DFT results

With r2SCAN+rVV10, we obtain for TbTlS$_{2}$ (R$\bar{3}$m) a crystal density of 6.85 g/cm3 and a formation energy with respect to competing phases of -29 meV atom⁻¹.

Calculations on PdLa (Cmcm) with DFT (r2SCAN) yield a crystal density of 7.95 g/cm3, a formation energy with respect to competing phases of -59 meV atom⁻¹, a cohesive energy per atom of 4.86 eV atom⁻¹ and a DOS at the Fermi level of 0.71 per eV per atom.

With DFT (r2SCAN), we obtain for S$_{4}$O$_{11}$ (P2$_{1}$) a crystal density of 2.20 g/cm3, a formation energy with respect to competing phases of 6 meV atom⁻¹ and a cohesive energy per atom of 3.97 eV atom⁻¹.

With DFT (r2SCAN), we obtain for CuNiCsAs$_{2}$ (P4/nmm) a crystal density of 5.72 g/cm3, a formation energy with respect to competing phases of 67 meV atom⁻¹, a cohesive energy per atom of 3.33 eV atom⁻¹ and a DOS at the Fermi level of 0.58 per eV per atom.

Calculations on Al$_{2}$OsLa (Cmcm) with DFT (PBEsol) yield a crystal density of 7.95 g/cm3, a formation energy with respect to competing phases of 37 meV atom⁻¹ and a DOS at the Fermi level of 0.55 per eV per atom.

With r2SCAN+rVV10, we obtain for Al5Si4C4N5 (Cmc21) a crystal density of 3.26 g/cm3, a formation energy with respect to competing phases of 18 meV atom⁻¹ and a cohesive energy per atom of 6.21 eV atom⁻¹.

Calculations on RaHfO3 (Pm-3m) with DFT (r2SCAN) yield a crystal density of 10.01 g/cm3, a formation energy with respect to competing phases of -55 meV atom⁻¹ and a cohesive energy per atom of 6.84 eV atom⁻¹.

Calculations on GaBiSe$_{3}$ (Ama2) with r2SCAN+rVV10 yield a crystal density of 5.90 g/cm3, a formation energy with respect to competing phases of 35 meV atom⁻¹ and a cohesive energy per atom of 3.25 eV atom⁻¹.

Calculations on Nb$_{5}$CsO$_{13}$ (C2/m) with DFT (r2SCAN) yield a crystal density of 4.50 g/cm3, a formation energy with respect to competing phases of 49 meV atom⁻¹ and a cohesive energy per atom of 6.49 eV atom⁻¹.

With DFT (r2SCAN), we obtain for Al$_{2}$Mn$_{3}$Si$_{4}$ (C222) a crystal density of 5.15 g/cm3, a formation energy with respect to competing phases of 93 meV atom⁻¹ and a cohesive energy per atom of 4.15 eV atom⁻¹.

With DFT (r2SCAN), we obtain for Re3MnIr4 (Pmm2) a crystal density of 20.36 g/cm3, a formation energy with respect to competing phases of 72 meV atom⁻¹, a cohesive energy per atom of 7.08 eV atom⁻¹ and a DOS at the Fermi level of 0.64 per eV per atom.

Calculations on BeZnTe$_{2}$ (I$\bar{4}$2d) with r2SCAN+rVV10 yield a crystal density of 5.46 g/cm3, a formation energy with respect to competing phases of 6 meV atom⁻¹ and a cohesive energy per atom of 3.14 eV atom⁻¹.

Calculations on TiThO$_{4}$ (I4$_{1}$/a) with DFT (PBEsol) yield a crystal density of 7.41 g/cm3 and a formation energy with respect to competing phases of 31 meV atom⁻¹.

Calculations on CuLi$_{4}$Na$_{28}$ (P4mm) (NSP calculation) with DFT (r2SCAN) yield a crystal density of 1.08 g/cm3, a cohesive energy per atom of 1.18 eV atom⁻¹ and a DOS at the Fermi level of 0.424 per eV per atom.

Calculations on BiSbTe$_{4}$ (P2/m) with r2SCAN+rVV10 yield a crystal density of 7.06 g/cm3, a cohesive energy per atom of 2.64 eV atom⁻¹ and a DOS at the Fermi level of 0.584 per eV per atom.

With r2SCAN+U, we obtain for WCu$_{3}$O$_{6}$ (Pa$\bar{3}$) a crystal density of 6.64 g/cm3 and a formation energy with respect to competing phases of 21 meV atom⁻¹. In the lab, it shows a density of 6620 kg/m³.

With rev-vdW-DF2, we obtain for monoclinic GeAs (C2/m) a crystal density of 5.17 g/cm3 and a formation energy with respect to competing phases of -9 meV atom⁻¹. Measurements on GeAs (C2/m) find a density of 5.37 g/cm³ (SiAs type, directly measured density).

Calculations on Ta3Au4N2 (P63/mmc) with DFT (r2SCAN) yield a crystal density of 17.22 g/cm3, a formation energy with respect to competing phases of 48 meV atom⁻¹, a cohesive energy per atom of 5.80 eV atom⁻¹ and a DOS at the Fermi level of 0.19 per eV per atom.

With DFT (r2SCAN), we obtain for MnSrLi$_{3}$N$_{3}$ (R$\bar{3}$) a crystal density of 3.67 g/cm3, a formation energy with respect to competing phases of -18 meV atom⁻¹ and a cohesive energy per atom of 3.78 eV atom⁻¹.

Calculations on Pd$_{6}$LiCs$_{11}$I$_{12}$Cl$_{24}$ (P1) with HSEsol yield a crystal density of 4.27 g/cm3 and a formation energy with respect to competing phases of 18 meV atom⁻¹.

With DFT (r2SCAN), we obtain for Au$_{2}$RuV$_{4}$ (I4/mmm) a crystal density of 11.37 g/cm3, a formation energy with respect to competing phases of 105 meV atom⁻¹, a cohesive energy per atom of 4.71 eV atom⁻¹ and a DOS at the Fermi level of 0.65 per eV per atom.

With DFT (r2SCAN), we obtain for Ti4As3 (I-43d) a crystal density of 6.15 g/cm3, a formation energy with respect to competing phases of 39 meV atom⁻¹, a cohesive energy per atom of 4.90 eV atom⁻¹ and a DOS at the Fermi level of 0.84 per eV per atom.

With DFT (r2SCAN), we obtain for Zr$_{3}$HfO$_{8}$ (P$\bar{1}$) a crystal density of 6.84 g/cm3, a formation energy with respect to competing phases of 0 meV atom⁻¹ and a cohesive energy per atom of 7.60 eV atom⁻¹.

Calculations on BiPb$_{3}$Cd$_{2}$ (I4$_{1}$/amd) with DFT (r2SCAN) yield a crystal density of 10.13 g/cm3, a formation energy with respect to competing phases of 70 meV atom⁻¹, a cohesive energy per atom of 2.08 eV atom⁻¹ and a DOS at the Fermi level of 0.41 per eV per atom.